Calculated properties

* an isolated pair of neutral Rh and Xe atoms, lowest electronic state found, the interaction energy over the bare nuclei's repulsion: scalar-relativistic r2SCAN (remark: not checked against measurements) screening function χ at an internuclear separation of 0.35 Å 0.0905, screening function χ at an internuclear separation of 0.4 Å 0.0716, screening function χ at an internuclear separation of 0.45 Å 0.0583, screening function χ at an internuclear separation of 0.5 Å 0.0482, screening function χ at an internuclear separation of 0.6 Å 0.0329, screening function χ at an internuclear separation of 0.7 Å 0.0222
* two-atom system of uncharged Br and Ru in free space, lowest electronic state found, the interaction energy over the bare nuclei's repulsion: scalar-relativistic r2SCAN (remark: not checked against measurements) screening function χ at an internuclear separation of 1.3 Å 0.00257, screening function χ at an internuclear separation of 1.4 Å 0.00171, screening function χ at an internuclear separation of 1.5 Å 0.00109, screening function χ at an internuclear separation of 1.6 Å 0.000634, screening function χ at an internuclear separation of 1.8 Å 7.82e-05, screening function χ at an internuclear separation of 2 Å -0.000194
* two-atom system of uncharged He and Mg in free space, lowest electronic state found, the interaction energy over the bare nuclei's repulsion: scalar-relativistic r2SCAN (remark: not checked against measurements) screening function χ at an internuclear separation of 0.05 Å 0.730, screening function χ at an internuclear separation of 0.07 Å 0.658, screening function χ at an internuclear separation of 0.1 Å 0.569, screening function χ at an internuclear separation of 0.125 Å 0.505, screening function χ at an internuclear separation of 0.15 Å 0.448, screening function χ at an internuclear separation of 0.2 Å 0.355
* an isolated pair of neutral Cl and Ni atoms, lowest electronic state found, the interaction energy over the bare nuclei's repulsion: scalar-relativistic r2SCAN (remark: not checked against measurements) screening function χ at an internuclear separation of 0.5 Å 0.0664, screening function χ at an internuclear separation of 0.6 Å 0.0446, screening function χ at an internuclear separation of 0.7 Å 0.0283, screening function χ at an internuclear separation of 0.8 Å 0.0182, screening function χ at an internuclear separation of 0.9 Å 0.0121, screening function χ at an internuclear separation of 1 Å 0.00822
* an isolated pair of neutral B and Kr atoms, lowest electronic state found, the interaction energy over the bare nuclei's repulsion: scalar-relativistic r2SCAN (remark: not checked against measurements) screening function χ at an internuclear separation of 0.9 Å 0.0238, screening function χ at an internuclear separation of 1 Å 0.0172, screening function χ at an internuclear separation of 1.1 Å 0.0123, screening function χ at an internuclear separation of 1.2 Å 0.00878, screening function χ at an internuclear separation of 1.3 Å 0.00627, screening function χ at an internuclear separation of 1.4 Å 0.00452
* two-atom system of uncharged In and Ta in free space, lowest electronic state found, the interaction energy over the bare nuclei's repulsion: scalar-relativistic r2SCAN (remark: not checked against measurements) screening function χ at an internuclear separation of 0.4 Å 0.0618, screening function χ at an internuclear separation of 0.45 Å 0.0479, screening function χ at an internuclear separation of 0.5 Å 0.0377, screening function χ at an internuclear separation of 0.6 Å 0.0245, screening function χ at an internuclear separation of 0.7 Å 0.0163, screening function χ at an internuclear separation of 0.8 Å 0.0109
* two-atom system of uncharged As and Cs in free space, lowest electronic state found, the interaction energy over the bare nuclei's repulsion: scalar-relativistic r2SCAN (remark: not checked against measurements) screening function χ at an internuclear separation of 0.3 Å 0.122, screening function χ at an internuclear separation of 0.35 Å 0.0964, screening function χ at an internuclear separation of 0.4 Å 0.0766, screening function χ at an internuclear separation of 0.45 Å 0.0607, screening function χ at an internuclear separation of 0.5 Å 0.0491, screening function χ at an internuclear separation of 0.6 Å 0.0337
* two-atom system of uncharged N and P in free space, lowest electronic state found, the interaction energy over the bare nuclei's repulsion: scalar-relativistic r2SCAN (remark: not checked against measurements) screening function χ at an internuclear separation of 0.35 Å 0.174, screening function χ at an internuclear separation of 0.4 Å 0.141, screening function χ at an internuclear separation of 0.45 Å 0.115, screening function χ at an internuclear separation of 0.5 Å 0.0954, screening function χ at an internuclear separation of 0.6 Å 0.0686, screening function χ at an internuclear separation of 0.7 Å 0.0512
* two-atom system of uncharged Rh and Pt in free space, lowest electronic state found, the interaction energy over the bare nuclei's repulsion: scalar-relativistic r2SCAN (remark: not checked against measurements) screening function χ at an internuclear separation of 0.9 Å 0.00747, screening function χ at an internuclear separation of 1 Å 0.00501
* an isolated pair of neutral N and Cd atoms, lowest electronic state found, the interaction energy over the bare nuclei's repulsion: scalar-relativistic r2SCAN (remark: not checked against measurements) screening function χ at an internuclear separation of 1.6 Å 0.000937, screening function χ at an internuclear separation of 1.8 Å 0.000333, screening function χ at an internuclear separation of 2 Å -1.03e-05, screening function χ at an internuclear separation of 2.2 Å -0.000125
* two-atom system of uncharged Ne and Rh in free space, lowest electronic state found, the interaction energy over the bare nuclei's repulsion: scalar-relativistic r2SCAN (remark: not checked against measurements) screening function χ at an internuclear separation of 0.2 Å 0.260, screening function χ at an internuclear separation of 0.25 Å 0.201, screening function χ at an internuclear separation of 0.3 Å 0.157, screening function χ at an internuclear separation of 0.35 Å 0.125, screening function χ at an internuclear separation of 0.4 Å 0.103, screening function χ at an internuclear separation of 0.45 Å 0.0846
* two-atom system of uncharged W and Re in free space, lowest electronic state found, the interaction energy over the bare nuclei's repulsion: scalar-relativistic r2SCAN (remark: not checked against measurements; lacks spin-orbit coupling, which matters here) screening function χ at an internuclear separation of 1.1 Å 0.00220, screening function χ at an internuclear separation of 1.2 Å 0.00142, screening function χ at an internuclear separation of 1.3 Å 0.000883, screening function χ at an internuclear separation of 1.4 Å 0.000522, screening function χ at an internuclear separation of 1.5 Å 0.000280, screening function χ at an internuclear separation of 1.6 Å 0.000122
* two-atom system of uncharged Kr and Sb in free space, lowest electronic state found, the interaction energy over the bare nuclei's repulsion: scalar-relativistic r2SCAN (remark: not checked against measurements) screening function χ at an internuclear separation of 0.7 Å 0.0246, screening function χ at an internuclear separation of 0.8 Å 0.0172, screening function χ at an internuclear separation of 0.9 Å 0.0120, screening function χ at an internuclear separation of 1 Å 0.00862, screening function χ at an internuclear separation of 1.1 Å 0.00635, screening function χ at an internuclear separation of 1.2 Å 0.00475
* two-atom system of uncharged H and La in free space, lowest electronic state found, the interaction energy over the bare nuclei's repulsion: scalar-relativistic r2SCAN (remark: not checked against measurements) screening function χ at an internuclear separation of 0.25 Å 0.227, screening function χ at an internuclear separation of 0.3 Å 0.183, screening function χ at an internuclear separation of 0.35 Å 0.149, screening function χ at an internuclear separation of 0.4 Å 0.123
* two-atom system of uncharged Fe and Nb in free space, lowest electronic state found, the interaction energy over the bare nuclei's repulsion: scalar-relativistic r2SCAN (remark: not checked against measurements) screening function χ at an internuclear separation of 1.2 Å 0.00232, screening function χ at an internuclear separation of 1.3 Å 0.00129, screening function χ at an internuclear separation of 1.4 Å 0.000616, screening function χ at an internuclear separation of 1.5 Å 0.000193, screening function χ at an internuclear separation of 1.6 Å -5.23e-05, screening function χ at an internuclear separation of 1.8 Å -0.000256
* two-atom system of uncharged Br and Cd in free space, lowest electronic state found, the interaction energy over the bare nuclei's repulsion: scalar-relativistic r2SCAN (remark: not checked against measurements) screening function χ at an internuclear separation of 1.3 Å 0.00270, screening function χ at an internuclear separation of 1.4 Å 0.00189, screening function χ at an internuclear separation of 1.5 Å 0.00130, screening function χ at an internuclear separation of 1.6 Å 0.000866, screening function χ at an internuclear separation of 1.8 Å 0.000314, screening function χ at an internuclear separation of 2 Å 2.23e-05
* two-atom system of uncharged Zr and Lu in free space, lowest electronic state found, the interaction energy over the bare nuclei's repulsion: scalar-relativistic r2SCAN (remark: not checked against measurements) screening function χ at an internuclear separation of 0.35 Å 0.0820, screening function χ at an internuclear separation of 0.4 Å 0.0642, screening function χ at an internuclear separation of 0.45 Å 0.0508, screening function χ at an internuclear separation of 0.5 Å 0.0401, screening function χ at an internuclear separation of 0.6 Å 0.0250, screening function χ at an internuclear separation of 0.7 Å 0.0165
* an isolated pair of neutral Ru and W atoms, lowest electronic state found, the interaction energy over the bare nuclei's repulsion: scalar-relativistic r2SCAN (remark: not checked against measurements) screening function χ at an internuclear separation of 0.8 Å 0.0109, screening function χ at an internuclear separation of 0.9 Å 0.00714, screening function χ at an internuclear separation of 1 Å 0.00468
* an isolated pair of neutral Al and Cd atoms, lowest electronic state found, the interaction energy over the bare nuclei's repulsion: scalar-relativistic r2SCAN (remark: not checked against measurements) screening function χ at an internuclear separation of 0.5 Å 0.0657, screening function χ at an internuclear separation of 0.6 Å 0.0452, screening function χ at an internuclear separation of 0.7 Å 0.0325, screening function χ at an internuclear separation of 0.8 Å 0.0238, screening function χ at an internuclear separation of 0.9 Å 0.0168, screening function χ at an internuclear separation of 1 Å 0.0117
* two-atom system of uncharged Cs and Pt in free space, lowest electronic state found, the interaction energy over the bare nuclei's repulsion: scalar-relativistic r2SCAN (remark: not checked against measurements; lacks spin-orbit coupling, which matters here) screening function χ at an internuclear separation of 1.2 Å 0.00265, screening function χ at an internuclear separation of 1.3 Å 0.00182, screening function χ at an internuclear separation of 1.4 Å 0.00123, screening function χ at an internuclear separation of 1.5 Å 0.000819, screening function χ at an internuclear separation of 1.6 Å 0.000525, screening function χ at an internuclear separation of 1.8 Å 0.000171
* two-atom system of uncharged Mo and Ag in free space, lowest electronic state found, the interaction energy over the bare nuclei's repulsion: scalar-relativistic r2SCAN (remark: not checked against measurements) screening function χ at an internuclear separation of 1.3 Å 0.00252, screening function χ at an internuclear separation of 1.4 Å 0.00179, screening function χ at an internuclear separation of 1.5 Å 0.00126, screening function χ at an internuclear separation of 1.6 Å 0.000870, screening function χ at an internuclear separation of 1.8 Å 0.000384, screening function χ at an internuclear separation of 2 Å 0.000124
* two-atom system of uncharged N and Ge in free space, lowest electronic state found, the interaction energy over the bare nuclei's repulsion: scalar-relativistic r2SCAN (remark: not checked against measurements) screening function χ at an internuclear separation of 0.125 Å 0.412, screening function χ at an internuclear separation of 0.15 Å 0.356, screening function χ at an internuclear separation of 0.2 Å 0.270, screening function χ at an internuclear separation of 0.25 Å 0.212, screening function χ at an internuclear separation of 0.3 Å 0.172, screening function χ at an internuclear separation of 0.35 Å 0.139
* an isolated pair of neutral Cr and Zr atoms, lowest electronic state found, the interaction energy over the bare nuclei's repulsion: scalar-relativistic r2SCAN (remark: not checked against measurements; r2SCAN's free Zr atom has a configuration that isn't the lowest in CCSD(T)) screening function χ at an internuclear separation of 0.9 Å 0.0112, screening function χ at an internuclear separation of 1 Å 0.00729, screening function χ at an internuclear separation of 1.1 Å 0.00474, screening function χ at an internuclear separation of 1.2 Å 0.00303, screening function χ at an internuclear separation of 1.3 Å 0.00185, screening function χ at an internuclear separation of 1.4 Å 0.00107
* two-atom system of uncharged Nb and Bi in free space, lowest electronic state found, the interaction energy over the bare nuclei's repulsion: scalar-relativistic r2SCAN (remark: not checked against measurements; lacks spin-orbit coupling, which matters here) screening function χ at an internuclear separation of 1.8 Å 0.000402, screening function χ at an internuclear separation of 2 Å 0.000136, screening function χ at an internuclear separation of 2.2 Å -1.81e-05, screening function χ at an internuclear separation of 2.4 Å -8.8e-05